First-principles data

Task: estimate the ωB97X-D3(BJ) result for gaseous Sn(allyl) (name: (allyl)tin).
Answer: shortest centre–ligand Sn–C bond distance 2.394 Å and maximum centre-to-ligand Sn–C distance 2.421 Å

Q: What does ωB97X-D3(BJ) give for gaseous SnMe3(acac)⁺ (doublet, cation of: (acetylacetonato)trimethyltin)?
A: The shortest centre–ligand Sn–C bond distance is 2.095 Å, the maximum centre-to-ligand Sn–C distance is 2.740 Å, the shortest centre–ligand Sn–O bond distance is 2.032 Å, the maximum centre-to-ligand Sn–O distance is 2.062 Å, the minimum bond angle θ(C–Sn–C) is 86 degrees and the largest C–Sn–C bond angle is 136 degrees.